compound  space group  case  theory  remark  Ba 3d XPS chemical shift vs. Ba on the Hf site (q = -2) [eV]  initial-state term of ΔEB(Ba 3d) (reference: Ba on the Hf site, defect charge -2) [eV]  final-state contribution to the Ba 3d core-level shift relative to Ba on the Hf site in charge state -2 [eV]
monoclinic HfO₂  P2₁/c  Ba dopant on a Hf site paired with a Zr dopant on a Hf site, charge -2, atom: Ba with 7 O at 2.36 to 2.61 Å, part of the defect  r²SCAN ΔSCF  such values missed their lab check, which had only other elements  0.04  0.05  -0.01